We ran r2SCAN on HSE06 geometries on Pt on Ti's site in rutile TiO2 (P42/mnm) (charge +2, spin 1, about C1 symmetry, nucleus: Pt with 6 O at 1.91 to 1.97 Å, part of the defect, 1.91 Å from the atom with the most spin) (remark: transition-metal guests' couplings missed their lab check; much of the isotropic part may be the PAW potential's error; the orbital term is left out, and may be large; in a test radical the isotropic part was over 25% off the all-electron value) and found that its isotropic ¹⁹⁵Pt hyperfine coupling a is -392 MHz.